Ba4InNbO8 in Cmmm; DFT-r2SCAN; electron effective mass m*: 1.30 m₀
Cs2LiNp2S6 in C2/m; r2SCAN+rVV10 shifted to the HSE06 gap; RI (long-wavelength limit): 2.72; optical permittivity ε_opt: 7.41; n(589 nm): 2.35; zero-frequency electronic birefringence Δn(0): 1.061; Δn at 589 nm: 0.389; photon energy at which the direct absorption coefficient reaches 1 μm⁻¹: 0.89 eV
PdPtCu6 in P4/mmm; DFT-r2SCAN; ε″ (interband, 3 eV): 10; ε″ (interband, 5 eV): 4.8
KInI2 in P4/mmm; r2SCAN+rVV10; E_above_hull: 30 meV atom⁻¹; E_coh: 2.70 eV atom⁻¹; crystal density: 4.05 g/cc; formation energy per atom including spin-orbit coupling: -1.062 eV atom⁻¹
La2Pd3AuP4 in P-4m2; DFT-r2SCAN; (ρλ)_max (worst transport axis): 41.7 ×10⁻¹⁶ Ω m²
Ce3Ru2In3 in C2/m; DFT-r2SCAN; In 5s electron count per atom (filled states): 1.1; mean energy of the filled indium 5s states measured from the Fermi level: -5.68 eV; In 5p electron count per atom (filled states): 2.0; mean energy of the filled indium 5p states measured from the Fermi level: -2.08 eV
ThU4O10 in C2; r2SCAN+U; c-axis electron effective mass: 8.9 m₀; electron effective mass me* along the b direction: 23 m₀
Co2HfGa in Fm-3m; DFT-r2SCAN; ε″ (interband, 0.5 eV): 17; ε″ (interband, 0.75 eV): 13; ε″ (interband, 1 eV): 15; ε″ (interband, 1.25 eV): 14; ε″ (interband, 1.5 eV): 15; ε″ (interband, 2 eV): 17
Eu3Mn2AmO8 in Amm2; DFT-HSE06; calculated bandgap: 0.00 eV
La5CuZn4 in P4/mmm; DFT-r2SCAN; color coordinate L*: 83; CIELAB a*: -3; colour coordinate b*: -2; C*: 4
K2CaPbCl6 in P2_1/c; r2SCAN+rVV10; Vzz at the K nucleus: -0.98 ×10²¹ V/m²; K quadrupolar asymmetry parameter ηQ: 0.72; absolute value of the nuclear quadrupole coupling constant of potassium: 1.43 MHz; highest nuclear quadrupole resonance frequency of potassium: 0.776 MHz; Vzz at the Ca nucleus: 0.35 ×10²¹ V/m²; Ca quadrupolar asymmetry parameter ηQ: 0.47
SrRu4P3 in P4/mmm; DFT-r2SCAN; Bader partial charge averaged over Sr sites: 1.42 e; Bader partial charge averaged over Ru sites: -0.05 e; Bader partial charge averaged over P sites: -0.41 e
CaAg2In2 in C2/m; DFT-r2SCAN; hyperbolic bandwidth: 0.00 eV; absorptive part ε2 of the interband dielectric function averaged from 800 to 2500 nm: 28
Y2RhSn2 in C2/m; DFT-r2SCAN; intraband plasma frequency: 2.81 eV; root-mean-square Fermi velocity: 3.89 ×10⁵ m/s; ρ·λ: 26.4 ×10⁻¹⁶ Ω m²; smallest intraband plasma frequency: 2.23 eV; ωp,max: 3.43 eV; resistivity scaling figure of merit ρλ for the best axis: 20.0 ×10⁻¹⁶ Ω m²
CaNbSi2O7 in C2; DFT-r2SCAN; Curie temperature (Tc): 9.0 K; MFA critical temperature Tc: 12 K; TCW: 12 K; magnon bandwidth: 11 meV; magnon stiffness: 29 meV Å²; exchange stiffness constant: 0.09 pJ/m
NaLiPbO3 in C2/m; DFT-r2SCAN; E_above_hull: 8 meV atom⁻¹; E_coh: 3.86 eV atom⁻¹; crystal density: 6.57 g/cc; formation energy per atom including spin-orbit coupling: -1.492 eV atom⁻¹